First-principles data

NiCo2Pd [P4mm] was studied in vdW-DF-cx (remark: doubtful: it includes the strain energy of another functional's geometry), where its enthalpy of formation equals 0.04 eV/atom.

Within r2SCAN-L, ZrCoAl5 [P4/mmm] is found to have an enthalpy of formation of -0.52 eV/atom.

Within PET-MAD-S 1.6 (machine-learned potential), Cu2ZnGeTe4 [I-42m] is found to have an enthalpy of formation of -0.24 eV/atom.

CaAu2Al [R-3m] was studied in r2SCAN+D3(BJ) (remark: doubtful: it includes the strain energy of another functional's geometry), where its enthalpy of formation equals -0.65 eV/atom.

Within AM05, Ta5Al [Cmmm] (remark: doubtful: it includes the strain energy of another functional's geometry) is found to have an enthalpy of formation of -0.05 eV/atom.

Within HSE06, Hg4S2SeTe [Amm2] is found to have an enthalpy of formation of -0.24 eV/atom.

Ga2Al3As3Sb2 [Imm2] was studied in r2SCAN, where its enthalpy of formation equals -0.40 eV/atom.

Within rVV10, SrCaSc2N2O2 [Pm] is found to have an enthalpy of formation of -2.31 eV/atom.

TiAuIn2 [P4/mmm] was studied in HSE06, where its enthalpy of formation equals -0.24 eV/atom.

MAX-phase Ti2GaN was studied in optB88-vdW (remark: doubtful: it includes the strain energy of another functional's geometry), where its enthalpy of formation equals -1.31 eV/atom.

Within TPSS, Hf2CuB2 [Cmmm] (remark: doubtful: it includes the strain energy of another functional's geometry) is found to have an enthalpy of formation of -0.67 eV/atom.

Within PBEsol, KCuAgBiCl6 [R3] is found to have an enthalpy of formation of -1.00 eV/atom.

zinc silicate phase II was studied in PBEsol+D3(BJ) (remark: doubtful: it includes the strain energy of another functional's geometry), where its enthalpy of formation equals -2.08 eV/atom. Measurements on Zn2SiO4 (R-3) find a formation enthalpy of -1636.7 kJ/mol, or -2.4233 eV/atom (298 K).

ScZrSi2Bi2 [P4mm] was studied in LDA, where its enthalpy of formation equals -0.47 eV/atom.

Hf4AlPC2 [P-6m2] was studied in TM, where its enthalpy of formation equals -0.97 eV/atom.

Within HSE06, Zr3N2O3 [Cmcm] (remark: doubtful: it includes the strain energy of another functional's geometry) is found to have an enthalpy of formation of -2.79 eV/atom.